* [Au(C2O4)(OH)(H2O)] (solvent: water), square planar, singlet, ligand bound by 2 carboxyl O; ligand, in any protonation state: oxalate: ωB97M-V/SMD//B3LYP-D4 with no outer waters minimum WBI of the Au–O bonds to the ligand's carboxyl donor atoms 0.35, highest Au–O(carboxyl) Wiberg bond order 0.46, Wiberg index W_Au–OH 0.54, Au–OH2 Wiberg bond index 0.31